Simulation summary

RbNi4(PO4)3 in Pnnm was studied in r2SCAN+U shifted to the HSE06 gap, where its refractive index for 589 nm light polarised parallel to the a-axis equals 1.74, its refractive index for 589 nm light polarised parallel to the b-axis equals 1.72 and its refractive index for 589 nm light polarised parallel to the c-axis equals 1.74.

Within r²SCAN, NiCuSe2 in Pc is found to have a plasma energy ħω_p of 3.24 eV, a Fermi velocity vF (rms) of 3.73 ×10⁵ m/s, an electrical resistivity times electron MFP of 19.1 ×10⁻¹⁶ Ω m², a minimum plasma frequency of 2.67 eV, a largest principal value of ωp of 3.95 eV and a product of bulk resistivity and mean free path (ρ0λ) along the optimal axis of 13.8 ×10⁻¹⁶ Ω m².

WZnF6 in R-3 was studied in HSE, where its calculated energy band gap equals 2.1 eV.

LiRbGe2Cl6 in C2/c was studied in r2SCAN+rVV10, where its number of electrons in occupied 4p states per Rb atom equals 6.0, its centroid of the occupied Rb 4p PDOS (E_VBM = 0) equals -9.52 eV, its number of electrons in occupied 4s states per Ge atom equals 1.8, its centroid of the occupied Ge 4s PDOS (E_VBM = 0) equals -5.24 eV, its number of electrons in occupied 4p states per Ge atom equals 1.7 and its number of electrons in occupied 3p states per Cl atom equals 5.5.

Within r²SCAN, Ca4Ag in C2/c is found to have a mass per unit volume of 2.42 g/cm^3.

Within r²SCAN, YSc4S5 in Immm is found to have a real part of the dielectric constant at a wavelength of 633 nm of -6.0 and a dielectric loss factor ε″ at 633 nm wavelength of 2.1.

Within r2SCAN+SOC, MoSAt in F-43m is found to have a r2SCAN band gap with spin-orbit coupling of 0.38 eV.

Within r2SCAN+rVV10, Co2NbTe3 in P21/m is found to have a net magnetic moment μ of 0.0 μB per atom.